Simulation summary

Compound  Symmetry  Case  Theory  Remark  Result  lab value
cadmium(II) oxide (CdO)  F-43m, no. 216  -  SevenNet-0 (machine-learned potential)  -  B0 88 GPa  CdO (monteponite, Fm-3m): bulk modulus = 148 GPa (298 K, isothermal, K' fixed at 4)
CoTi  Pm-3m  (110) surface, 8.3 Å film  MEAM (force field)  -  surface energy σ 2.69 J m-2  -
In3GaAlN5  R3m  Pb substituting for Ga, 1 in 4  PBE  doubtful: the moment doesn't fit the electron count, so bands are partly filled on this k-mesh  net spin magnetisation per cell 0.557 μB; largest on-site spin moment 0.071 μB  -
NbVO4  I41md, no. 109  -  PBE+U  -  magnetic moment per atom 0.33 μB per atom  -
A15 IrNb3  -  W dopant on a Nb site, 1-in-24 replacement  LDA  -  N(E) within ~0.4 eV of EF 0.783 states/eV per atom  -
LiSi2N3  -  thin film exposing the (110) face, around 9 Å in thickness, indices relative to the ordered structure's axes, outermost Li exchanged for Ag  PBE0@PBE  -  calculated Eg 4.01 eV  -
AgAlTe2  P3m1  -  PET-MAD-S 1.6 (machine-learned potential)  -  G_VRH 9.19 GPa; Young's modulus (Voigt–Reuss–Hill average) 25.76 GPa; elastic stiffness c11 59.54 GPa; elastic stiffness c12 37.28 GPa; elastic stiffness c13 30.31 GPa; elastic stiffness c33 76.69 GPa  -
Sc2LuN3  P-3m1, no. 164  (10-10) surface, 11.2 Å slab  PBE  -  workfunction 3.64 eV  -
V2W3  C2/m  -  optB88-vdW  -  N(E) within ~0.2 eV of EF 0.619 states/eV per atom  -
TiNbRu2  Fm-3m  (110) surface, 8.7 Å film  optB88-vdW  doubtful  N(E) within ~0.2 eV of EF 0.668 states/eV per atom  -
Li2Pt3B  P4332  (001) surface, 5.1 Å film  r²SCAN+rVV10  -  N(E) within ~0.2 eV of EF 0.286 states/eV per atom  -
NbSiC2  P63mc, no. 186  (11-20) surface, 8.0 Å slab  PBE  doubtful: it includes the strain energy of another functional's geometry  surface energy σ 1.66 J m-2  -
Zn2Cd3S3Se2  Cm  -  PET-OMat-S (machine-learned potential)  -  enthalpy of formation -0.68 eV/atom  -
YGa2N3  P3m1  Al substituting for Ga (site 2 of 2), 1 in 8  r²SCAN+rVV10  -  substitution energy E_sub -1.72 eV  -
Al2Ga2InSb5  R3m, no. 160  (11-20) surface, 8.8 Å slab  PBEsol  -  surface energy σ 0.53 J m-2  -
Ti2ZrC3  P-3m1, no. 164  P dopant on a C site (next to 3 Ti and 3 Zr), 1-in-12 replacement  optB88-vdW  -  N(E) within ~0.4 eV of EF 0.204 states/eV per atom  -
NbW3S8  Cm  sheet, 2 layers  r2SCAN  -  calculated Eg 0.00 eV  -
1T-Nb2CS2  P-3m1  -  PBE+rVV10L  -  calculated Eg 0.00 eV  Nb2CS2 (MXene): band gap = 0 eV (a metal, no gap)
Pt2Ti2SiGe  P-4m2, no. 115  Ir dopant on a Pt site, 1-in-8 replacement  r2SCAN  -  length of lattice vector a 4.174 Å; lattice constant c 5.911 Å; mean distance between the dopant and its 8 nearest neighbours 2.532 Å; ΔV_atom/V_atom -0.056 %  -
Ni2Co  P-3m1, no. 164  (0001) surface, 18.0 Å slab  LDA  -  magnetic moment per atom 0.96 μB per atom  -
In4GaAs2Bi3  I-4m2  (100) surface, 6.9 Å film  PBE  -  surface energy σ 0.31 J m-2  -
Ta2YLaO8  P2, no. 3  -  PBE  doubtful: it includes the strain energy of another functional's geometry  enthalpy of formation -3.27 eV/atom  -
NbSSe  Pm, no. 6  Bi dopant on a Nb site (next to 2 S and 4 Se), doped with 8.33% bismuth  vdW-DF-cx  -  N(E) within ~0.4 eV of EF 0.553 states/eV per atom  -
germanium(IV) selenide (GeSe2)  P-3m1, no. 164  P dopant on a Se site, doped with 12.5% phosphorus  rev-vdW-DF2  -  N(E) within ~0.4 eV of EF 0.279 states/eV per atom  -